| compound | symmetry | system | theory | volume [Å³/atom] |
|---|---|---|---|---|
| In3Te | Imm2 | - | HSE06 | 29 |
| IrCo8 | I4/mmm | at 8 GPa | PET-OMat-S (machine-learned potential) | 10 |
| monoclinic CaO₆PdSe₂ | C2/c, No. 15 | - | SevenNet-l3i5 (machine-learned potential) | 15 |
| Pb2Hg4SSe5 | P3m1 | - | PBEsol | 31 |